r2SCAN on r2SCAN+rVV10 geometries predicts that a C atom (in C12H33N4Ti; bonded to 3 H and N; one of 4 alike) of reacted Ti(NEtMe)4 (turned into C12H33N4Ti (with H from the slab, on O)) on α-cristobalite SiO₂(101) slab with single (Q3) silanols at a coverage of 4.9 nm⁻² (coverage 0.61 per nm²) (remark: other products may be lower) has a Bader charge of C (ground state) of 0.38 e, a Bader charge of C (with the core hole, counting its charge) of -0.73 e, an adsorbate's gain of Bader electrons with the core hole (which overstates the charge transfer) of 0.11 and a range of the initial-state C 1s shifts over the like atoms (highest less lowest) of 0.52 eV.